Simulation summary

Ti3ZnN [P63/mmc], (10-10) surface, 19.6 Å film by hybrid DFT (HSE06) → work function 4.34 eV
Y3Ag2Si4 [C2/m], (010) surface, 6.3 Å film by DFT (LDA) → work function 4.16 eV
IrZn2Ge [P63/mmc], (0001) surface, 8.2 Å film by rev-vdW-DF2 → work function 4.14 eV
(110)-oriented orthorhombic Pt₂ZrMg₃ surface [Pmc2₁], 7.4 Å film by DFT-PBEsol → work function 3.77 eV
(110)-oriented tetragonal W₂NbTa surface [P4/mmm], 6.8 Å film by vdW-DF3-opt1 → work function 4.91 eV
Al₃Dy, (111) slab, about 7 Å thick, with Li for the outermost Dy by DFT (r2SCAN) → work function 4.00 eV
(100)-oriented orthorhombic TiLaO₃ surface, 8.4 Å film by HISS → work function 2.97 eV
(001)-oriented tetragonal Cu₄CaP₂ surface [P4₂/mnm], 5.6 Å film by DFT (r2SCAN) → work function 4.19 eV
(110)-oriented tetragonal AlIrSc₂ surface [P4/mmm], 9.3 Å film by hybrid DFT (HSE06) → work function 4.03 eV
(010)-oriented orthorhombic Mo₂Nb₂TaSi₁₀ surface [Fmmm], 8.0 Å film by r²SCAN+D3(BJ) → work function 4.34 eV
(110)-oriented tetragonal SnGa₅Ti₄ surface [P4/m], 13.4 Å film by DFT-PBEsol → work function 3.73 eV
(311)-oriented L12 FeNi₃ surface [Pm3̄m], 5.3 Å film by hybrid DFT (HSE06) (remark: doubtful: the run may have ended in a false, metastable or unconverged electronic or spin state) → work function 4.26 eV
Sn₂NbS₆, neutral Nb monovacancy (V_Nb) in a sheet, 36-atom cell by DFT-PBEsol → work function 6.40 eV
ZnInGa [C2/m], (001) surface, 17.9 Å film by rev-vdW-DF2 → work function 4.14 eV
(100)-oriented orthorhombic AlNiIrY₂ surface [Imm2], 6.2 Å film by vdW-DF2 → work function 3.71 eV
Ba3Sr [C2/m], (100) surface, 6.1 Å film by vdW-DF (remark: doubtful) → work function 0.50 eV